Calculated properties

* AuAlS2 [Pccm]: LDA (remark: doubtful: it relaxed to a cell whose proportions differ from the given one's by over 8%) CBM effective mass 0.27 m_0
* ordered Pd₃In₁.₅Ga₀.₅Tl [Cmmm]: HSE06 (remark: without LO-TO splitting) top zone-centre optical mode 191 cm^-1
* ordered CuGa₀.₅Al₀.₅S₂ [I4̄]: rMS-RPBEl volume 18.9 Å^3/atom
* Sr2PtO4 [Cmmm]: r2SCAN hole effective mass m_h* harmonically averaged over directions 1.491 m_0
* rutile (TiO₂), applied [110]–[001] shear of +5.4%: PET-MAD-S 1.6+D3(BJ) (machine-learned potential) energy difference ΔE with respect to the unstrained lattice 11.44 meV/atom, shearing stress (τ) 6.624 GPa
* MnFe2Si [Fm-3m], +1.6% biaxial strain in the (110) plane, other dimensions held: r2SCAN theoretical VBM–CBM gap 0.00 eV
* CuNiTe [F4̄3m], at 20 GPa: PBEsol+DMFT maximum PM-phase persistent d-shell moment 0.035 μB, largest instantaneous d-shell magnetic moment 0.888 μB, m*/m_band 1.109
* ordered Hg₀.₅Zn₀.₅Se [P4̄m2], at 6 GPa: Stillinger-Weber (force field) volume 23.2 Å^3/atom
* Bi₂ScNaO₆ [R3], biaxially strained by -3% in the (0001) plane: r2SCAN (remark: without LO-TO splitting) top zone-centre optical mode 595 cm^-1
* NiBi2 [C2/m], +1.6% uniaxial strain along [001]: PBEsol N(E) within ~0.2 eV of E_F 0.459 states/eV per atom, energy difference ΔE with respect to the unstrained lattice 1.241 meV/atom, longitudinal stress in uniaxial tension (+) or compression (−) 1.041 GPa
* SbGa₂Al₃As₆ [P3m1]: HISS (remark: doubtful: the gap is so narrow that the bands may be inverted) hole effective mass m_h* harmonically averaged over directions 0.592 m_0
* TlPbRbBr₆ [P312], ε_biax = +1.5% in the (112̄0) plane, all other strains zero: GW (G₀W₀@r²SCAN) theoretical minimum direct band gap 3.707 eV
* Zr₂TiS₂Se₄ [C2/m], biaxially strained by +0.75% in the (010) plane: r²SCAN+D3(BJ) (remark: without LO-TO splitting) top zone-centre optical mode 316 cm^-1
* CsBaSb [P4/nmm]: PET-OMat-S+D3(BJ) (machine-learned potential) volume 52.8 Å^3/atom
* MgCdHg2S4 [I-42m]: r2SCAN hole effective mass m_h* harmonically averaged over directions 0.332 m_0
* Ga₅InAs₅Sb [P3m1]: HISS volume 24.3 Å^3/atom